Computed values

At the TASK level, Mg2YSbO6 [R3] (+3.6% shear strain between [0001] and [1-100]) shows an electron effective mass of 0.62 m_e.

According to DFT-HSE06, C4H7BrINTe2 [Cc, monoclinic] (+2% axial strain along [001] at fixed cross-section) (remark: doubtful: a control may not isolate what it is meant to, or may not be quite as described) has an electron effective mass of 4.81 m_e.